First-principles data

crystal  space group  case  method  result
Ag3SbF12  P-1, No. 2  neutral V_Ag center (2-fold site), supercell of 32 atoms  r²SCAN  mean outward relaxation of the nearest neighbours around the defect 0.331 Å; maximum host-atom displacement Δr_max 0.350 Å
lead titanate  C2/m, No. 12  (010) facet, slab thickness = 7.6 Å  GGA-PBEsol  conduction band minimum below the vacuum level 2.70 eV
Cs2BaI4  C2/m  (010) surface, 10.2 Å film  HSE  calculated lowest direct bandgap 4.458 eV
Zr6MoWN12  Cm  -  HSE  ΔH_mix relative to Zr3WN6 (Cmc21) and Zr3MoN6 (Cmc21) 0.082 meV/atom
Co3Pt3Ni2  Immm, No. 71  -  EAM (force field)  V/N 12.2 Å3/atom
ScZn2Ga  P4/mmm, No. 123  Sn_Ga center, sublattice concentration 1/8  r2SCAN+SOC  density of states within about 0.4 eV of the Fermi energy 0.477 states/eV per atom
La2NiAu2  C2/m, No. 12  (010) facet, slab thickness = 8.0 Å  r²SCAN  surface energy γ 1.10 J/m^2
PtNiAl3  P3m1, No. 156  (11-20) facet, slab thickness = 4.1 Å  r²SCAN  workfunction 4.73 eV
Mg2NbPd3  P4/mmm  (110) surface, 6.2 Å film  GGA-PBEsol  calculated E_g 0.00 eV
PbSn2Te3  Immm, No. 71  (010) facet, slab thickness = 9.5 Å  SCAN  E_vac − E_VBM 4.30 eV
Cu3Pt2Ag4  Fmm2, No. 42  -  r²SCAN  heat of formation 0.01 eV/atom
Ta3W2  I4/mmm  Nb substituting for W, 1 in 10  GGA-PBEsol  substitution energy E_sub 0.26 eV